Simulation summary

According to PET-OMat-S (machine-learned potential), a neutral nitrogen-site vacancy (site 5 of 5) in Sc3InAlN5 in #160 (30-atom simulation cell, with respect to the elemental phases) has a formation energy E_f of 3.66 eV.
At the DFT (r2SCAN) level, the (110) IrInBi surface in #216 (4.6 Å thin film) (remark: doubtful: it includes the strain energy of another functional's geometry) shows a surface energy γ of 0.78 J m⁻².
According to DFT (PBEsol), the (11-20) surface of Cd3Se2Te in P3m1 (4.4 Å film) has an ionization potential (IP) of 5.59 eV.
At the DFT (r2SCAN) level, HfGe2TiO8 in C222 (remark: doubtful: it includes the strain energy of another functional's geometry) shows a formation energy of -2.66 eV per atom.
According to DFT (PBE), the (100) Ni3Pd surface in #59 (8.4 Å thin film) has a work function Φ of 5.05 eV.
At the DFT (PBEsol) level, the (001) rutile magnesium fluoride surface in #136 (13.7 Å thin film) shows a nearest-neighbor distance averaged over all atoms of 1.951 Å, a film thickness measured between the outermost atomic centers of 12.35 Å and a minimum interatomic distance of 1.883 Å.
At the DFT (PBE) level, Ca2Ag7 in #63 shows a N(E) within ~0.4 eV of EF of 0.392 states/eV per atom.
At the DFT (PBEsol) level, the (100) CeRh2P2 surface in #129 (8.2 Å thin film) shows a nearest-neighbor distance averaged over all atoms of 2.436 Å, a film thickness measured between the outermost atomic centers of 6.635 Å and a minimum interatomic distance of 2.264 Å.
According to DFT (PBEsol), a sheet of SnGeC2 has a lattice constant a of 3.393 Å, a nearest-neighbor distance averaged over all atoms of 1.913 Å, a thickness between the outermost atoms of 0.000 Å, a mean bond length at the Ge site for 3-fold coordination of 1.894 Å and a mean bond length at the Sn site for 3-fold coordination of 2.031 Å.
At the PET-OMat-S (machine-learned potential) level, Bi2MnAlO6 in #146 (remark: doubtful: the cell and its end members may not have kept one structure) shows a BiAlO3–BiMnO3 mixing energy (R3c endmembers as reference) of 35.41 meV/atom.
At the HSE06@PBE level, the (11-20) ordered Ga0.5Al0.5N surface in #166 (8.9 Å thin film) shows a computed VBM–CBM gap of 1.44 eV.
At the DFT (LDA) level, SnPtS4 in #10 shows a harmonic average of the effective mass of holes over crystal directions of 0.463 m₀.
According to DFT (PBEsol), perovskite SrTaNO2 in #140 has a computed VBM–CBM gap of 0.78 eV. When it is measured, the band gap is 2.1 eV.
According to DFT (PBEsol), the (11-20) TiNiSi4 surface in #166 (5.5 Å thin film) has a work function Φ of 4.68 eV.
At the DFT (r2SCAN) level, the (001) Sc2AlN3 surface in #12 (11.8 Å thin film) shows an electron affinity χ of 2.52 eV.
According to DFT (PBE), the (11-20) Li4Mg2AuGa surface in #160 (9.2 Å thin film) has a work function Φ of 3.62 eV.
According to DFT (PBEsol), Sn3GeSi2N8 in #6 has a lattice constant a of 8.234 Å, a cell parameter along the b axis of 3.176 Å, a c of 8.263 Å, a ρ of 5.271 g/cm3, a nearest-neighbor distance averaged over all atoms of 1.843 Å and a ∠(a, c) of the conventional cell of 119.5 deg.
At the PBE+D3(BJ) level, a sheet of TaWS4 in Cm (1 layer) (remark: doubtful: the gap is so narrow that the bands may be crossed or inverted) shows a computed VBM–CBM gap of 0.13 eV.
At the PBE+D3(BJ) level, a two-dimensional structure of ZrSn3S8 in #10 (1L) shows a cleavage energy of 0.34 J m⁻².
At the DFT (PBEsol) level, a (110)-oriented surface of sinoite (disilicon dinitride oxide) (18.8 Å thin film) shows an electron affinity χ of 3.02 eV.
At the optB86b-vdW level, Ru8CuAl7 in #139 shows a N(E) within ~0.4 eV of EF of 0.823 states/eV per atom.
According to RPBE, the (11-20) ordered Ga0.5Al0.5Sb surface in #156 (11.0 Å thin film) has an ionization potential (IP) of 4.78 eV.
At the HSE06@PBE level, strontium iodide (SrI2) in #62 shows a computed smallest valence-to-conduction band gap at the same k-point of 4.714 eV.
According to DFT (LDA), a hafnium-on-yttrium substitution in YScInN3 in #156 (site fraction 1/4) has a computed largest energy gap near the Fermi level of 0.939 eV and a computed E_LUMO − E_HOMO of 0.000 eV.
According to DFT (PBE), Pb substituting for Sb in La5Sb3 in P63/mcm (1 in 12) has a ΔE_sub of 1.25 eV.
At the DFT (r2SCAN) level, a neutral strontium-site vacancy in SrAuSi3 in #107 (25-atom simulation cell, with respect to the elemental phases) (remark: doubtful) shows a formation energy E_f of 3.27 eV.
According to MACE-MPA-0 (machine-learned potential), HfSnSi2O8 in #1 has a G_Hill of 20.91 GPa, an aggregate Young's modulus Y (VRH) of 51.86 GPa, a highest Gamma-point phonon wavenumber of the calculated cell of 1094 cm-1, a SnSiO4–HfSiO4 mixing energy (C2 endmembers as reference) of 3.072 meV/atom, a Poisson's ratio νH in the Hill approximation of 0.240 and a polycrystalline longitudinal elastic wave velocity vl of 4.212 km/s.
According to DFT (PBEsol), Zn substituting for In (site 1 of 2) in InSc2N3 in Amm2 (1 in 4) (remark: doubtful) has a net magnetic moment of the simulation cell (spin only) of 0.497 μ_B and a max. atomic spin moment ms of 0.082 μ_B.
According to Stillinger-Weber (force field), Cd3ZnTeSe3 in #38 has a volume of 27.9 A^3/atom.
According to DFT (PBE), ordered Pd2Ge0.5Si0.5 in #174 has a N(E) within ~0.4 eV of EF of 0.229 states/eV per atom.
At the rev-vdW-DF2 level, an indium-on-tungsten substitution in WMoSe2Te2 in #187 (site fraction 1/4) shows a lattice constant a of 3.401 Å, a c of 14.26 Å, a mean distance between the dopant and its 6 nearest neighbours of 2.959 Å and a change in cell volume per atom of 4.357 %.
At the rigid-ion Morse (force field) level, the (110) ordered Ge0.5Si0.5O2 surface in #109 (8.6 Å thin film) shows a surface energy γ of 1.87 J m⁻².